Simulation summary

When tetragonal Nb<sub>2</sub>V<sub>2</sub>CN<sub>3</sub> (space group P4mm) (at the lattice parameters of Ti<sub>2</sub>Nb<sub>2</sub>CN<sub>3</sub>) is calculated with PBEsol, the calculated E<sub>g</sub> is 0.0 eV.
When rhombohedral Cu<sub>3</sub>Se<sub>2</sub> (space group R32) is calculated with PBEsol, the calculated E<sub>g</sub> is 0.0 eV.
We ran rSCAN on tetragonal GaIrMg (space group I4mm) and found that its calculated E<sub>g</sub> is 0.0 eV.
We ran HSE06+D3(BJ) on rhombohedral ZnGeN<sub>2</sub> (space group R3m) and found that its calculated E<sub>g</sub> is 0.6 eV. In the lab, ZnGeN2 (Pna21) shows a band gap of 3.2 eV.